DFT results

magnesium lead sulfide (MgPbS2) (space group R-3m, rhombohedral) / r²SCAN / length of lattice vector a: 3.924 angstrom / lattice constant c: 19.84 angstrom
sodium manganese chloride (Na2Mn3Cl8) (space group R-3m, rhombohedral) / r²SCAN / length of lattice vector a: 7.416 angstrom / lattice constant c: 19.55 angstrom; vs expt.: a = 7.456, c = 19.591 Å (powder, 300 K, X-ray and neutron diffraction)
silver tin telluride (Ag2SnTe3) (space group Cc, monoclinic), Se substituting for Te (site 3 of 3), sublattice concentration 1/18 / r²SCAN / length of lattice vector a: 7.806 angstrom / b lattice parameter: 13.72 angstrom / lattice constant c: 7.851 angstrom / mean dopant–neighbour distance over the 4 closest atoms: 2.632 angstrom / change in cell volume per atom: -1.034 %
barium vanadium nickel arsenide (BaVNiAs2) (space group I-4m2, tetragonal) / PBEsol / length of lattice vector a: 3.961 angstrom / lattice constant c: 12.90 angstrom / density ρ: 6.512 g cm⁻³ / average nearest-neighbour interatomic distance: 2.591 angstrom / shortest interatomic distance d_min: 2.395 angstrom
MnGa12 intermetallic (space group Im-3, cubic), Co substituting for Mn, sublattice concentration 1/4 / r²SCAN (remark: doubtful) / length of lattice vector a: 7.587 angstrom / mean dopant–neighbour distance over the 12 closest atoms: 2.711 angstrom / change in cell volume per atom: -1.222 %
CdHg3Zn2Te6 (space group Pm), Cl substituting for Te (site 3 of 6), 1 in 12 / r²SCAN / length of lattice vector a: 7.971 angstrom / b lattice parameter: 4.525 angstrom / lattice constant c: 11.19 angstrom / mean dopant–neighbour distance over the 4 closest atoms: 3.134 angstrom / change in cell volume per atom: 1.964 %
V7Pd intermetallic (space group I4/mmm, tetragonal), Ni substituting for Pd, sublattice concentration 1/4 / r²SCAN / length of lattice vector a: 4.211 angstrom / lattice constant c: 11.93 angstrom / mean dopant–neighbour distance over the 8 closest atoms: 2.568 angstrom / change in cell volume per atom: -0.961 %
chalcopyrite CdSiAs2 (space group I-42d, tetragonal), vanadium substituting for Cd, sublattice concentration 1/8 / r²SCAN / length of lattice vector a: 5.918 angstrom / lattice constant c: 10.86 angstrom / mean dopant–neighbour distance over the 4 closest atoms: 2.535 angstrom / change in cell volume per atom: -0.864 %
Ca2CoNiN2 (space group P42/mnm), O substituting for N, 1 in 8 / r²SCAN / length of lattice vector a: 5.020 angstrom / lattice constant c: 6.997 angstrom / mean dopant–neighbour distance over the 2 closest atoms: 1.827 angstrom / change in cell volume per atom: -0.023 %
scandium carbide (Sc2C) (space group P-3m1, trigonal), B substituting for C, sublattice concentration 1/9 / r²SCAN / length of lattice vector a: 3.342 angstrom / lattice constant c: 5.692 angstrom / mean dopant–neighbour distance over the 6 closest atoms: 2.346 angstrom / change in cell volume per atom: 1.666 %
AgInGeS4 (space group I-4, tetragonal), Zn substituting for In, sublattice concentration 1/5 / r²SCAN / length of lattice vector a: 5.913 angstrom / lattice constant c: 9.782 angstrom / mean dopant–neighbour distance over the 4 closest atoms: 2.334 angstrom / change in cell volume per atom: -1.601 %
LuGe2TaO8 (space group I-4, tetragonal), N substituting for O (site 2 of 2), sublattice concentration 1/16 / HSE06 / length of lattice vector a: 4.858 angstrom / lattice constant c: 10.64 angstrom / mean separation between the doped site and its nearest neighbour (NN): 1.824 angstrom / change in cell volume per atom: 0.936 %
CaAg2In intermetallic (space group Fm-3m, cubic) / r²SCAN / length of lattice vector a: 7.003 angstrom / density ρ: 7.167 g cm⁻³ / average nearest-neighbour interatomic distance: 3.033 angstrom / shortest interatomic distance d_min: 3.033 angstrom
Sc2Ir3In2 intermetallic (space group Cm, monoclinic) / r²SCAN / length of lattice vector a: 7.873 angstrom / b lattice parameter: 4.542 angstrom / lattice constant c: 7.698 angstrom / density ρ: 11.50 g cm⁻³ / average nearest-neighbour interatomic distance: 2.722 angstrom / mean Sc–neighbor distance (11 nearest neighbors): 2.953 angstrom
Cu4Zn3 intermetallic (space group R-3, rhombohedral) / r²SCAN / length of lattice vector a: 10.88 angstrom / lattice constant c: 5.033 angstrom
ordered Hf2BiSb0.5P0.5 (space group P-3m1, trigonal), Ga substituting for Sb, sublattice concentration 1/4 / r²SCAN / length of lattice vector a: 3.942 angstrom / lattice constant c: 13.54 angstrom / mean dopant–neighbour distance over the 6 closest atoms: 2.661 angstrom / change in cell volume per atom: -1.147 %
Gd2Si2O7 (space group P2_1/c, monoclinic) / PBEsol / length of lattice vector a: 4.715 angstrom / b lattice parameter: 10.98 angstrom / lattice constant c: 5.641 angstrom / density ρ: 5.516 g cm⁻³ / average nearest-neighbour interatomic distance: 1.752 angstrom / β (conventional cell): 95.86 degrees; vs expt.: Gd2Si2O7 (phase not stated): density = 5.34 g/cm³
SrCuCo2F8 (space group Cmmm) / PBEsol / length of lattice vector a: 6.818 angstrom / b lattice parameter: 7.156 angstrom / lattice constant c: 6.501 angstrom / density ρ: 4.409 g cm⁻³ / average nearest-neighbour interatomic distance: 2.020 angstrom / mean Co–neighbor distance (6 nearest neighbors): 2.018 angstrom
Hf5Fe2Au intermetallic (space group I4/mcm, tetragonal) / r²SCAN / length of lattice vector a: 7.195 angstrom / lattice constant c: 11.31 angstrom
platinum germanide (PtGe2) (space group Fm-3m, cubic) / r²SCAN / length of lattice vector a: 6.015 angstrom / density ρ: 10.39 g cm⁻³ / average nearest-neighbour interatomic distance: 2.605 angstrom / shortest interatomic distance d_min: 2.605 angstrom
metacinnabar (HgS), Re substituting for Hg, sublattice concentration 1/16 / r²SCAN / length of lattice vector a: 5.927 angstrom / mean dopant–neighbour distance over the 4 closest atoms: 2.254 angstrom / change in cell volume per atom: -0.583 %
potassium zinc antimonide (KZnSb) (space group P-6m2, hexagonal) / r²SCAN / length of lattice vector a: 4.510 angstrom / lattice constant c: 5.368 angstrom
K2Sc2Bi2Se (space group I4/mmm), Sb substituting for Se, 1 in 5 / r²SCAN / length of lattice vector a: 5.150 angstrom / lattice constant c: 17.94 angstrom / mean dopant–neighbour distance over the 4 closest atoms: 2.666 angstrom / change in cell volume per atom: 2.080 %
ordered InP0.8Sb0.2 (space group Cm, monoclinic) / HSE06 / length of lattice vector a: 14.12 angstrom / b lattice parameter: 4.262 angstrom / lattice constant c: 10.44 angstrom / density ρ: 4.980 g cm⁻³ / average nearest-neighbour interatomic distance: 2.579 angstrom / β (conventional cell): 119.5 degrees